r2SCAN+rVV10 gives NpFr2Br6 (Fm-3m) a ΔE_hull of 0.0 meV atom⁻¹, a crystallographic density Dx of 5.69 g/cc and a formation energy with SOC of -1.914 eV per atom.
In the lab, NaPO3 (Pnma) shows a density of 2.49 g/cm³. DFT (r2SCAN) gives NaPO3-I a ΔE_hull of 6 meV atom⁻¹, a cohesive energy per atom of 5.00 eV per atom and a crystallographic density Dx of 2.54 g/cc.
DFT (r2SCAN) gives ZnTi2O2(PO4)2 (Fdd2) a ΔE_hull of 82 meV atom⁻¹, a cohesive energy per atom of 5.69 eV per atom and a crystallographic density Dx of 3.58 g/cc.
r2SCAN+rVV10 predicts that Cs3TaS4 (Pnma) has a ΔE_hull of 0.0 meV atom⁻¹, a cohesive energy per atom of 4.42 eV per atom, a crystallographic density Dx of 4.16 g/cc and a formation energy with SOC of -1.549 eV per atom.